DFT results

With r²SCAN, we obtain for HoCuGe (P63/mmc) an average atomic basin volume of holmium from Bader analysis of 16.2 Å3, an average atomic basin volume of copper from Bader analysis of 16.4 Å3 and an average atomic basin volume of germanium from Bader analysis of 23.4 Å3.
Calculations on Na4PaNp3N8 (R-3m) with r²SCAN yield an average atomic basin volume of sodium from Bader analysis of 9.1 Å3, an average atomic basin volume of protactinium from Bader analysis of 17.3 Å3, an average atomic basin volume of neptunium from Bader analysis of 16.8 Å3 and an average atomic basin volume of nitrogen from Bader analysis of 17.0 Å3.
With r²SCAN, we obtain for LaTaN2S (P4mm) an average atomic basin volume of lanthanum from Bader analysis of 19.4 Å3, an average atomic basin volume of tantalum from Bader analysis of 11.7 Å3, an average atomic basin volume of nitrogen from Bader analysis of 14.8 Å3 and an average atomic basin volume of sulfur from Bader analysis of 29.4 Å3.
With r²SCAN, we obtain for Li4Ba3Si2N6 (C2/m) an average atomic basin volume of lithium from Bader analysis of 3.2 Å3, an average atomic basin volume of barium from Bader analysis of 23.3 Å3, an average atomic basin volume of silicon from Bader analysis of 3.7 Å3 and an average atomic basin volume of nitrogen from Bader analysis of 18.5 Å3.
With r²SCAN, we obtain for Ca3Rh2(SeO3)6 (R-3c) an average atomic basin volume of calcium from Bader analysis of 12.0 Å3, an average atomic basin volume of rhodium from Bader analysis of 11.8 Å3, an average atomic basin volume of selenium from Bader analysis of 15.7 Å3 and an average atomic basin volume of oxygen from Bader analysis of 14.0 Å3.
With r2SCAN+rVV10, we obtain for BaCaNi (P21/m) an average atomic basin volume of barium from Bader analysis of 41.9 Å3, an average atomic basin volume of calcium from Bader analysis of 29.7 Å3 and an average atomic basin volume of nickel from Bader analysis of 31.8 Å3.
With r2SCAN+rVV10, we obtain for Rb2Sn2BiP (P3m1) an average atomic basin volume of rubidium from Bader analysis of 30.5 Å3, an average atomic basin volume of tin from Bader analysis of 37.3 Å3, an average atomic basin volume of bismuth from Bader analysis of 42.7 Å3 and an average atomic basin volume of phosphorus from Bader analysis of 34.2 Å3.
Calculations on TiMo(PO4)3 (R3c) with r2SCAN+U yield an average atomic basin volume of titanium from Bader analysis of 6.7 Å3, an average atomic basin volume of molybdenum from Bader analysis of 9.2 Å3, an average atomic basin volume of phosphorus from Bader analysis of 2.8 Å3 and an average atomic basin volume of oxygen from Bader analysis of 16.1 Å3.
With r²SCAN, we obtain for ScPdGe (P-62m) an average atomic basin volume of scandium from Bader analysis of 11.1 Å3, an average atomic basin volume of palladium from Bader analysis of 20.2 Å3 and an average atomic basin volume of germanium from Bader analysis of 20.0 Å3.
With r2SCAN+rVV10, we obtain for Ba2PdAg3Bi4 (P-4m2) an average atomic basin volume of barium from Bader analysis of 28.8 Å3, an average atomic basin volume of palladium from Bader analysis of 24.1 Å3, an average atomic basin volume of silver from Bader analysis of 23.8 Å3 and an average atomic basin volume of bismuth from Bader analysis of 32.1 Å3.
With r²SCAN, we obtain for Sc2Mn3Ni (C2/m) an average atomic basin volume of scandium from Bader analysis of 11.9 Å3, an average atomic basin volume of manganese from Bader analysis of 17.6 Å3 and an average atomic basin volume of nickel from Bader analysis of 19.2 Å3.
With r2SCAN+U, we obtain for PuVO5 (C2/c) an average atomic basin volume of plutonium from Bader analysis of 15.0 Å3, an average atomic basin volume of vanadium from Bader analysis of 7.7 Å3 and an average atomic basin volume of oxygen from Bader analysis of 17.7 Å3.
With r²SCAN, we obtain for LaPdZn4 (Pmma) an average atomic basin volume of lanthanum from Bader analysis of 23.5 Å3, an average atomic basin volume of palladium from Bader analysis of 20.1 Å3 and an average atomic basin volume of zinc from Bader analysis of 17.2 Å3.
Calculations on HfPd4Pt3 (Immm) with r²SCAN yield an average atomic basin volume of hafnium from Bader analysis of 11.3 Å3, an average atomic basin volume of palladium from Bader analysis of 15.1 Å3 and an average atomic basin volume of platinum from Bader analysis of 17.5 Å3.
With r2SCAN+U+rVV10, we obtain for Ca2CuO2Br2 (I4/mmm) an average atomic basin volume of calcium from Bader analysis of 12.6 Å3, an average atomic basin volume of copper from Bader analysis of 9.3 Å3, an average atomic basin volume of oxygen from Bader analysis of 12.1 Å3 and an average atomic basin volume of bromine from Bader analysis of 34.2 Å3.
With r²SCAN, we obtain for LiTiVO5 (C2/c) an average atomic basin volume of lithium from Bader analysis of 3.9 Å3, an average atomic basin volume of titanium from Bader analysis of 6.8 Å3, an average atomic basin volume of vanadium from Bader analysis of 7.2 Å3 and an average atomic basin volume of oxygen from Bader analysis of 15.0 Å3.
Calculations on indium niobate (C2/m) with r²SCAN yield an average atomic basin volume of indium from Bader analysis of 12.3 Å3, an average atomic basin volume of niobium from Bader analysis of 9.6 Å3 and an average atomic basin volume of oxygen from Bader analysis of 15.5 Å3.
With r²SCAN, we obtain for Mg5Ag4Au (P4/mmm) an average atomic basin volume of magnesium from Bader analysis of 6.2 Å3, an average atomic basin volume of silver from Bader analysis of 29.4 Å3 and an average atomic basin volume of gold from Bader analysis of 30.6 Å3.
Calculations on YMn2Ga5 (I4/mmm) with r²SCAN yield an average atomic basin volume of yttrium from Bader analysis of 15.0 Å3, an average atomic basin volume of manganese from Bader analysis of 13.1 Å3 and an average atomic basin volume of gallium from Bader analysis of 18.5 Å3.
Calculations on Ba2ZnThTe5 (Cmc21) with r2SCAN+rVV10 yield an average atomic basin volume of barium from Bader analysis of 28.5 Å3, an average atomic basin volume of zinc from Bader analysis of 17.1 Å3, an average atomic basin volume of thorium from Bader analysis of 23.9 Å3 and an average atomic basin volume of tellurium from Bader analysis of 45.0 Å3.
Calculations on gadolinium(III) telluride (Pnma) with r2SCAN+rVV10 yield an average atomic basin volume of gadolinium from Bader analysis of 18.8 Å3 and an average atomic basin volume of tellurium from Bader analysis of 38.7 Å3.
With r²SCAN, we obtain for Y2CoNi3Si4 (P-4m2) an average atomic basin volume of yttrium from Bader analysis of 14.1 Å3, an average atomic basin volume of cobalt from Bader analysis of 14.0 Å3, an average atomic basin volume of nickel from Bader analysis of 14.9 Å3 and an average atomic basin volume of silicon from Bader analysis of 14.9 Å3.
Calculations on Ca4GeP4 (P42/nmc) with r²SCAN yield an average atomic basin volume of calcium from Bader analysis of 14.3 Å3, an average atomic basin volume of germanium from Bader analysis of 14.9 Å3 and an average atomic basin volume of phosphorus from Bader analysis of 35.2 Å3.
Calculations on Mg3CrN4 (Pmn21) with r²SCAN yield an average atomic basin volume of magnesium from Bader analysis of 5.3 Å3, an average atomic basin volume of chromium from Bader analysis of 7.5 Å3 and an average atomic basin volume of nitrogen from Bader analysis of 18.1 Å3.
Calculations on Fe2Rh (Cmcm) with r²SCAN yield an average atomic basin volume of iron from Bader analysis of 11.1 Å3 and an average atomic basin volume of rhodium from Bader analysis of 16.4 Å3.
With r2SCAN+rVV10, we obtain for KHg2AlBr4 (P1) an average atomic basin volume of potassium from Bader analysis of 22.6 Å3, an average atomic basin volume of mercury from Bader analysis of 39.2 Å3, an average atomic basin volume of aluminum from Bader analysis of 5.3 Å3 and an average atomic basin volume of bromine from Bader analysis of 40.4 Å3.
With r2SCAN+U, we obtain for ZnTiW(PO4)3 (R3c) an average atomic basin volume of zinc from Bader analysis of 10.3 Å3, an average atomic basin volume of titanium from Bader analysis of 7.2 Å3, an average atomic basin volume of tungsten from Bader analysis of 12.9 Å3, an average atomic basin volume of phosphorus from Bader analysis of 2.8 Å3 and an average atomic basin volume of oxygen from Bader analysis of 15.3 Å3.
Calculations on MgCuAl3 (P21/m) with r²SCAN yield an average atomic basin volume of magnesium from Bader analysis of 6.8 Å3, an average atomic basin volume of copper from Bader analysis of 23.4 Å3 and an average atomic basin volume of aluminum from Bader analysis of 16.6 Å3.
Calculations on CsRb2BiI6 (R3) with r2SCAN+rVV10 yield an average atomic basin volume of cesium from Bader analysis of 40.3 Å3, an average atomic basin volume of rubidium from Bader analysis of 30.6 Å3, an average atomic basin volume of bismuth from Bader analysis of 24.6 Å3 and an average atomic basin volume of iodine from Bader analysis of 57.7 Å3.
Calculations on MgAg8Sn2 (C2/m) with r²SCAN yield an average atomic basin volume of magnesium from Bader analysis of 6.3 Å3, an average atomic basin volume of silver from Bader analysis of 19.5 Å3 and an average atomic basin volume of tin from Bader analysis of 21.2 Å3.
Calculations on YbRe3O12 (P63/m) with r²SCAN yield an average atomic basin volume of ytterbium from Bader analysis of 11.6 Å3, an average atomic basin volume of rhenium from Bader analysis of 11.8 Å3 and an average atomic basin volume of oxygen from Bader analysis of 16.6 Å3.
With r²SCAN, we obtain for Y6CoRh2 (P21/c) an average atomic basin volume of yttrium from Bader analysis of 20.9 Å3, an average atomic basin volume of cobalt from Bader analysis of 27.9 Å3 and an average atomic basin volume of rhodium from Bader analysis of 37.5 Å3.